First-principles data

We ran DFT-r2SCAN on monoclinic CsLiMgS2 (C2/m) and found that its volume is 25.2 Å³/atom.
When tetragonal ordered Mg0.5Zn0.5O (P4/nmm) (under biaxial strain of -2% in the (001) plane) is calculated with rigid-ion Morse (force field), the volume is 9.1 Å³/atom.